DFT results

Si substituting for W at the coincidence interface of tetragonal WSi2(110) with Si-terminated 3C-SiC(111), one antisite atom per 0.71 nm², matched at 4:9 surface cells, rotated by 0.2°, SiC strained by -1.7% and -2.5%
functional: PBEsol
remark: not checked against measurements; an idealized interface, with no sites tried inside the SiC
segregation energy at the most stable site, relative to a substitutional site in bulk WSi₂ (negative = favorable segregation): -2.74 eV

As on the Si site at the coincidence interface between tetragonal WSi₂(110) and N-terminated TiN(111), one solute atom per 0.71 nm², matched at 4:9 surface cells, rotated by 0.2°, TiN strained by 1.2% and 0.4%
functional: PBEsol
remark: not checked against measurements; an idealized interface, with no sites tried inside the TiN
segregation energy at the most stable site, relative to a substitutional site in bulk WSi₂ (negative = favorable segregation): -0.99 eV

C11b WSi₂ with Cl substituted on Si sites at the (112)[11̄0] symmetric tilt grain boundary, substituting on the most compressed Si site, one solute atom per 0.82 nm²
functional: r2SCAN
remark: not checked against measurements
energy of the segregated solute minus that of the solute on a substitutional site in bulk WSi₂: 0.17 eV